Simulation summary

Compound	Symmetry	Functional	Result
SrIn2S4	Cccm	r²SCAN+rVV10	mean on site force constant (Sr) 63 N/m; mean on site force constant (In) 165 N/m; mean on site force constant (S) 117 N/m
Nb3SeBr7	P3m1	r²SCAN+rVV10	mean on site force constant (Nb) 264 N/m; mean on site force constant (Se) 201 N/m; mean on site force constant (Br) 100 N/m